First-principles data

Crystal & Symmetry & Case & Functional & Distance from the Er atom to its nearest neighbour, Te (charge 0) [Å] & Displacement of the Er atom from the lattice site (charge 0) [Å] \\
\hline
BiSbTe$_3$ & P2/m & Er incorporated on the Bi sublattice (ErBi), alloy with an ordered atomic arrangement & DFT-HSE06 & 3.06 & 0.16 \\